DFT results

We ran r2SCAN meta-GGA on Co1 Sc1 Sn1 (Pnma) and found that its volume is 19 Å3/atom.
We ran r2SCAN meta-GGA on the (310) surface plane of rutile SnO₂ (P4₂/mnm) and found that its surface energy γ is 1.6 J m⁻².
We ran DFT (PBE) on 1T-NbS₂ and found that its magnetic moment is 0.0 μ_B/atom.
We ran r2SCAN+rVV10 on the (01-11) surface of BaAlSnH (P3m1) (remark: may be polar) and found that its surface energy γ is 1.0 J m⁻².
When the (120) surface plane of Ba3 O1 Pd1 (Pnma) is calculated with r2SCAN+rVV10, the surface energy γ is 0.6 J m⁻².
When the (100) surface plane of half-Heusler LuPtBi (F-43m) is calculated with r2SCAN+rVV10, the surface energy γ is 1.4 J m⁻².
When Cl6 Cs2 Na1 Tb1 (Fm-3m) is calculated with r2SCAN meta-GGA, the formation energy from the elements is -2.5 eV atom⁻¹.
We ran r2SCAN meta-GGA on Cs1 F12 La1 Pb4 (Cmmm) and found that its magnetic moment is 0.0 μ_B/atom.
When InCl (P4/nmm) is calculated with TASK, the theoretical Eg is 2.9 eV.
When the (112) surface plane of Bi2 F3 N1 (P-4m2) is calculated with r2SCAN+rVV10, the surface energy γ is 0.2 J m⁻².
When D03 Fe₃Al is calculated with r2SCAN meta-GGA, the crystallographic density Dx is 6.67 g/cm³, the atomization energy per atom is 4.54 eV atom⁻¹ and the DOS(EF) is 1.13 per eV per atom. Measurements on it find a density of 6.7 g/cm³.
When the Al₂In₂AsSb₃/Ga₃InSb₄ heterostructure with a cation-first interface and −2.5% strain in Ga₃InSb₄ is calculated with DFT (PBEsol), the absolute barrier strain is 2.66 %.
When Ba2ErCu3 (P3m1) (face: (0 0 1)) is calculated with PBEsol, with faces that a learned potential relaxed and DFT didn't, the energy of formation of a 5 nm nanocrystal based on surface slabs optimised with an ML potential instead of DFT is 0.085 eV atom⁻¹.
When Hf1 O4 Sn1 (Cmmm) is calculated with r2SCAN meta-GGA, the hydrogenic acceptor binding energy is 167.02 meV, the orbit radius of an acceptor-bound hole in the hydrogenic model is 2.9 angstrom, the hydrogenic donor binding energy is 23.61 meV, the donor Bohr radius is 18.5 angstrom and the static dielectric constant for point-charge screening is 16.4.
When Ir2 Si2 Y1 (Pnma) (no spin) is calculated with r2SCAN meta-GGA, the crystallographic density Dx is 10.75 g/cm³, the atomization energy per atom is 6.68 eV atom⁻¹ and the DOS(EF) is 0.407 per eV per atom.
When Al2O3: α-Al2O3 with 1 C, 1 N and 1 H added, and 1 Al removed, in charge state −1, structure 196b3b is calculated with r2SCAN meta-GGA, the energy relative to the starting structure is -1.32 eV.